{"formula": "amorphous mixed oxide of indium, gallium and zinc in the atomic proportions 2:1:2", "case": "O atom (bonded to 2 In and 2 Ga; 3.38 Å from the defect) at an O vacancy (charge 0; the missing O was bonded to 2 In and 1 Zn; nearest metals In at 1.9 Å, Zn at 2.3 Å, Zn at 2.6 Å, In at 2.7 Å and Zn at 3.2 Å)", "xc": "LAK on r2SCAN geometries", "remark": "such values missed their lab check; a learned potential made the glass; it may ionize in a larger cell", "quadrupole coupling C_Q of ¹⁷O [MHz]": 3.54}
{"formula": "amorphous mixed oxide of indium, gallium and zinc in the atomic proportions 3:1:1", "case": "O atom (neighbours Ga at 1.84 Å (which has 4 O), Ga at 1.86 Å (4 O), In at 2.13 Å (5 O); 2.41 Å from the defect) at an O vacancy (charge +2; the missing O was bonded to 2 In and 1 Ga; nearest metals Ga at 2.1 Å, In at 2.2 Å, In at 2.3 Å, In at 3.1 Å and Zn at 3.4 Å)", "xc": "HSE06 on r2SCAN geometries", "remark": "such values missed their lab check; a learned potential made the glass", "quadrupole coupling C_Q of ¹⁷O [MHz]": 5.40, "field-gradient asymmetry η": 0.08}
{"formula": "amorphous ternary oxide containing indium and gallium in a mole ratio of 1 to 2", "case": "O atom (bonded to 1 In and 2 Ga; 2.90 Å from the defect) (the higher in coupling of 2 such) at an O vacancy holding two H (charge 0; as two H on metals; the missing O was bonded to 2 In and 1 Ga; nearest metals Ga at 1.9 Å, Ga at 2.7 Å, In at 2.9 Å, Ga at 3.2 Å and In at 3.3 Å)", "xc": "r²SCAN", "remark": "such values missed their lab check; a learned potential made the glass", "quadrupole coupling C_Q of ¹⁷O [MHz]": 5.03, "field-gradient asymmetry η": 0.70}
{"formula": "amorphous mixed oxide of indium, gallium and zinc in the atomic proportions 3:2:1", "case": "O atom (bonded to 3 In and 1 Ga; 3.41 Å from the defect) at an O vacancy holding two H (charge +2; as one H on metal and a hydroxyl; the missing O was bonded to 1 In, 1 Ga and 1 Zn; nearest metals Zn at 1.9 Å, Ga at 1.9 Å, In at 2.3 Å, Ga at 3.3 Å and In at 3.7 Å)", "xc": "LAK on r2SCAN geometries", "remark": "such values missed their lab check; a learned potential made the glass", "quadrupole coupling C_Q of ¹⁷O [MHz]": 2.62}
{"formula": "amorphous mixed oxide of indium, gallium and zinc in the atomic proportions 2:3:1", "case": "O atom (bonded to 3 Ga; 3.05 Å from the defect) at an O vacancy holding two H (charge +2; as one H on metal and a hydroxyl; the missing O was bonded to 1 In, 2 Ga and 1 Zn; nearest metals Ga at 1.8 Å, Ga at 2.3 Å, In at 2.4 Å, Zn at 2.8 Å and Ga at 3.4 Å)", "xc": "HSE06 on r2SCAN geometries", "remark": "such values missed their lab check; a learned potential made the glass", "quadrupole coupling C_Q of ¹⁷O [MHz]": 6.17}
{"formula": "amorphous Ga2O3", "case": "O atom (bonded to 3 Ga at 1.87 to 1.91 Å), quenched sample no. 8, free of defects", "xc": "HSE06 on r2SCAN geometries", "remark": "such values missed their lab check; a learned potential made the glass", "quadrupole coupling C_Q of ¹⁷O [MHz]": 6.27}
{"formula": "amorphous mixed oxide of indium, gallium and zinc in the atomic proportions 1:1:4", "case": "O atom (bonded to 1 In, 1 Ga and 1 Zn; 3.13 Å from the defect) at an O vacancy holding one H (charge -1; as H on metal; the missing O was bonded to 1 In, 1 Ga and 2 Zn; nearest metals Ga at 1.9 Å, Zn at 2.1 Å, In at 2.4 Å, Zn at 2.6 Å and In at 3.3 Å)", "xc": "LAK on r2SCAN geometries", "remark": "such values missed their lab check; a learned potential made the glass; it may ionize in a larger cell; metals trap two of the electrons, and in HSE06 such forms are almost never as stable as charge +1", "quadrupole coupling C_Q of ¹⁷O [MHz]": 4.65}
{"formula": "amorphous ternary oxide containing indium and gallium in a mole ratio of 1 to 1", "case": "O atom (bonded to 3 In and 1 Ga; 3.95 Å from the defect) at an O vacancy (charge +2; the missing O was bonded to 3 In; nearest metals In at 2.7 Å, In at 2.7 Å, Ga at 2.8 Å, In at 2.9 Å and In at 3.2 Å)", "xc": "LAK on r2SCAN geometries", "remark": "such values missed their lab check; a learned potential made the glass; the sign means little, as η is near 1", "quadrupole coupling C_Q of ¹⁷O [MHz]": -1.70}
{"formula": "amorphous mixed oxide of indium, gallium and zinc in the atomic proportions 4:1:1", "case": "O atom (bonded to 2 In, 1 Ga and 1 Zn at 1.84 to 2.52 Å), quenched sample no. 5, free of defects", "xc": "r²SCAN", "remark": "such values missed their lab check; a learned potential made the glass", "quadrupole coupling C_Q of ¹⁷O [MHz]": -3.20, "field-gradient asymmetry η": 0.71}
{"formula": "amorphous ternary oxide containing gallium and zinc in a mole ratio of 2 to 1", "case": "O atom (bonded to 3 Ga; 3.04 Å from the defect) at an O vacancy (charge +2; the missing O was bonded to 3 Ga; nearest metals Ga at 2.5 Å, Ga at 3.3 Å, Zn at 3.3 Å, Zn at 3.4 Å and Ga at 3.5 Å)", "xc": "r²SCAN", "remark": "such values missed their lab check; a learned potential made the glass; includes a lasting rearrangement of the glass", "quadrupole coupling C_Q of ¹⁷O [MHz]": 5.07, "field-gradient asymmetry η": 0.18}
{"formula": "amorphous In-Ga oxide (In:Ga = 2:1)", "case": "O atom (bonded to 3 In and 1 Ga at 2.05 to 2.53 Å), defect-free, quenched sample 6", "xc": "HSE06 on r2SCAN geometries", "remark": "such values missed their lab check; a learned potential made the glass", "quadrupole coupling C_Q of ¹⁷O [MHz]": 4.28}
{"formula": "amorphous mixed oxide of indium, gallium and zinc in the atomic proportions 1:4:1", "case": "O atom (of a hydroxyl; neighbours Zn at 1.99 Å (which has 4 O), Ga at 2.04 Å (5 O), Zn at 2.17 Å (4 O); H at 0.983 Å; 0.98 Å from the defect) at an O vacancy holding two H (charge +2; as one H on metal and a hydroxyl; the missing O was bonded to 1 In, 1 Ga and 1 Zn; nearest metals Ga at 2.1 Å, Zn at 2.2 Å, In at 2.7 Å, Ga at 2.8 Å and Zn at 3.1 Å)", "xc": "HSE06 on r2SCAN geometries", "remark": "such values missed their lab check; a learned potential made the glass", "quadrupole coupling C_Q of ¹⁷O [MHz]": -5.04, "field-gradient asymmetry η": 0.72}